{"compound": "α-quartz SiO2", "space_group": "P3221", "method": "revTPSS", "calculated bandgap energy [eV]": 5.97, "measured": "band gap 9.0 eV (quartz, approximate)"}